Simulation summary

Within rev-vdW-DF2, cyclo[CH(SiCl3)CHCHCHCH]* + * → cyclo[CH(SiCl2)CHCHCHCH]* + Cl* on CoSi(100) (Co/Si-terminated) (remark: not checked against measurements) is found to have a ΔE of reaction with adsorbates at infinite separation of -1.14 eV.
the reaction cyclo[C(C)CCHC(CC)CHCH]* → CCHC(CC)CHCHCC* on Ru(0001) was studied in rev-vdW-DF2 (remark: not checked against measurements), where its ΔE of reaction with adsorbates at infinite separation equals -0.10 eV.
CH2NCH* decomposition to CH2NC* + H* over Mo/N-terminated β-Mo2N(001) was studied in optB88-vdW//rev-vdW-DF2 (remark: not checked against measurements; the program warned about an electronic state), where its ΔE of reaction with adsorbates at infinite separation equals 0.22 eV.
The reaction Cl* + H* → HCl(g) (recombinative desorption) with one atom from each of two neighbouring top atoms that aren't dimerised (SiH-Cl and SiH-H) on otherwise H-passivated Si(001) 2×1 strained +3.0% in plane (2.51 nm² cell) was studied in ωB97M-V//r²SCAN+rVV10 (remark: not checked against measurements), where its overall reaction energy, products separated equals 1.10 eV, its energy change of reaction up to the adsorbed products equals 0.95 eV and its E_des of the gaseous product equals 0.15 eV.